DFT results

V2Co (space group I4/mcm) was studied in PBEsol+DMFT, where its largest lasting moment of a d shell in the paramagnet equals 0.234 μB, its largest instantaneous moment of a d shell equals 1.917 μB and its mass enhancement of the quasiparticles equals 1.320. Within TM, a Hf atom occupying an Y lattice site (HfY) in La2MgY (space group P4mm, tetragonal) (1-in-8 replacement) is found to have a density of states within about 0.4 eV of the Fermi level of 1.246 states/eV per atom. Within GFN1-xTB (tight binding), a N atom occupying a S lattice site (NS) (site 8 of 9) in a sheet of Mo3S9SeW2 (x_N = 11.1%) is found to have a calculated widest gap near the Fermi level of 0.734 eV and a calculated gap between filled and empty levels of 0.000 eV. Within DFT-r2SCAN, the (0001) surface of ilmenite-type ZnSnO3 (space group R-3) (14.0 Å film) is found to have a mean distance to the nearest neighbour of 1.997 Å, a distance between the film's outermost nuclei of 12.09 Å and a shortest distance between two atoms of 1.890 Å. Ta2TiPt2Se10 (space group P1) was studied in r2SCAN+rVV10, where its density of states within about 0.4 eV of the Fermi level equals 0.315 states/eV per atom. AsBiLa4SbTe (space group P-1, triclinic) was studied in DFT-r2SCAN, where its volume equals 34 Å³ per atom. The (10-11) surface of La3Y2 (space group R-3m) (9.3 Å film) was studied in HSEsol (remark: doubtful: it includes the strain energy of another functional's geometry), where its surface energy equals 1.0 J/m². FeNiPt5 (space group Imm2, orthorhombic) was studied in DFT-PBEsol, where its magnetic moment equals 0.7 μB per atom. Al4AuY2Zn (space group Pm, monoclinic) was studied in DFT-r2SCAN, where its lattice constant a equals 4.380 Å, its lattice constant b equals 6.776 Å, its lattice constant c equals 5.611 Å, its density equals 5.939 g/cm³, its mean distance to the nearest neighbour equals 2.742 Å and its mean distance from Zn to its 9 nearest neighbours equals 2.816 Å. a (100)-oriented lanthanum platinum borocarbide surface (space group I4/mmm, tetragonal) (5.8 Å slab) was studied in DFT-r2SCAN, where its surface energy equals 1.9 J/m². Within DFT-PBEsol, a Hf atom occupying a Cr lattice site (HfCr) in Cr2Ti (space group Fd-3m, cubic) (1-in-16 replacement) is found to have a substitution energy of 1.6 eV. Within DFT-PBEsol, a (100)-oriented uranium oxysulphide surface (space group P4/nmm, tetragonal) (7.5 Å slab) is found to have a largest spin moment on one atom of 1.725 μB. a (11-20)-oriented As2Hf4PSb surface (space group P-6m2, hexagonal) (9.4 Å slab) was studied in DFT-PBEsol, where its work function equals 4.1 eV. a (110)-oriented Ca2Ge3O8 surface (space group C2/m, monoclinic) (5.1 Å slab) was studied in DFT-PBEsol, where its surface energy equals 0.9 J/m². An O atom occupying a N lattice site (ON) (site 1 of 5) in Al3Ga3N5Sb (space group P3m1, trigonal) (x_O = 5%) was studied in MS-PBEl, where its density of states within about 0.4 eV of the Fermi level equals 0.086 states/eV per atom. As substituting for Se (site 3 of 5) in HfZr2SSe5 (space group P3m1) (1 in 20) was studied in SCAN0, where its calculated gap between filled and empty levels equals 0.000 eV.